1. gas-phase dissociation Al(CH2Ph)Cl2⁺ → AlCl2⁺ + CH2Ph: ωB97M-V//ωB97X-D3(BJ) (remark: not checked against measurements) dissociation energy at 0 K 2.59 eV